Calculations on SrCuGe2 in No. 166 with MACE-MPA-0 (machine-learned potential) yield a lowest Γ-point phonon frequency excluding acoustic modes (imaginary reported as negative) of 95.00 cm-1.

Calculations on NaKAuP in No. 40 with HSE (remark: doubtful: it includes the strain energy of another functional's geometry) yield a ΔE_f of -0.48 eV atom⁻¹.

With HSE, we obtain for AgGaSe2 in No. 166 (on the lattice of AgInSe2) a lowest Γ-point phonon frequency excluding acoustic modes (imaginary reported as negative) of -39.75 cm-1.

Calculations on Y2PdGa in No. 123 with MS2 yield a ΔE_f of -0.75 eV atom⁻¹.

Calculations on Se in No. 63 with r2SCAN+D3(BJ) yield a lowest Γ-point phonon frequency excluding acoustic modes (imaginary reported as negative) of 20.85 cm-1.

Calculations on Zr3Sb in Pmmn with r²SCAN yield a cell volume per atom of 22.2 A^3/atom.

Calculations on HfGaAl2 in No. 123 with SG4 yield a lowest Γ-point phonon frequency excluding acoustic modes (imaginary reported as negative) of 124.4 cm-1.

Experiment gives unstrained ZnS (2H, P63mc) a band gap of 3.91 eV (2 K, gap at Gamma). Calculations on wurtzite ZnS in No. 186 (-4.5% uniaxial strain along [1-100], other dimensions held) with mBJ yield a calculated minimum direct band gap of 3.790 eV.

Calculations on CaLaCoCu in No. 5 with HSE yield a density of electronic states g(E) within roughly 0.4 eV on either side of the Fermi level of 0.558 states/eV per atom.

Calculations on ordered TaAs0.5P0.5 in No. 44 with GGA-PBEsol (remark: without LO-TO splitting) yield a maximum zone-center phonon frequency (no LO-TO splitting) of 385 cm-1.

Calculations on ordered SrSe0.75Te0.25 in No. 139 with GGA-PBEsol yield an elastic stiffness coefficient c13 of 13.53 GPa, an elastic stiffness coefficient c33 of 101.5 GPa, an elastic stiffness coefficient c44 of 19.39 GPa, a Poisson's ratio from the Hill-averaged bulk and shear moduli of 0.238, an aggregate compressional wave velocity V_P of 4.066 km/s and a transverse acoustic velocity v_T in polycrystalline form of 2.384 km/s.

Calculations on β-cristobalite SiO2 in No. 122 (+4.5% biaxial strain in the (110) plane) with r²SCAN yield an energy relative to the unstrained structure of 16.68 meV/atom and a mean in-plane stress (negative in compression) of 3.814 GPa.

Calculations on Ca2MgTeO6 in No. 12 with GGA-PBEsol yield a cell volume per atom of 11.7 A^3/atom.

Calculations on InGa3P2Sb2 in No. 160 with PET-OMat-S (machine-learned potential) (remark: without LO-TO splitting) yield a maximum zone-center phonon frequency (no LO-TO splitting) of 335 cm-1.

Calculations on HfTa2W3C6 in No. 99 (on the lattice of HfTa2Nb3C6) with r²SCAN yield a density of electronic states g(E) within roughly 0.4 eV on either side of the Fermi level of 0.403 states/eV per atom.

With r²SCAN, we obtain for Na2YBiTe4 in No. 10 (+2% biaxial strain in the (100) plane) a static dielectric constant κ of 27.6.

Calculations on Zr2TaNb5S12 in No. 1 with GGA-PBEsol yield a cell volume per atom of 20.4 A^3/atom.

Calculations on TlHfS2Cl in No. 11 (-3% uniaxial strain along [010]) with r²SCAN yield a lattice parameter along the a axis of 8.499 Å, a unit-cell parameter b of 3.588 Å, a cell length c of 8.914 Å, a ρ of 6.108 g/cm3, a nearest-neighbor distance averaged over all atoms of 2.625 Å and a d_min(S–first shell) of 2.490 Å.

With HSE, we obtain for AgZnBi in No. 12 a lowest Γ-point phonon frequency excluding acoustic modes (imaginary reported as negative) of 39.22 cm-1.

With HSE, we obtain for ordered PbSi0.25Ge0.75 in No. 160 (on the lattice of Sn4SiGe3) a calculated band gap of 0.00 eV.

Calculations on InGa3Te3S in No. 156 (at 1.5 GPa) with DD-PBE0 yield a calculated band gap of 0.98 eV.

Calculations on In2Al2NP3 in No. 5 with DD-RSH-CAM yield a calculated minimum direct band gap of 1.344 eV.

With r²SCAN, we obtain for CsNaSn2O3 in No. 5 an orientationally averaged effective hole mass (harmonic average) of 0.761 m0.

With vdW-DF3-opt1, we obtain for Sc4Ta4Sn3Ge in I4mm a cell volume per atom of 20.3 A^3/atom.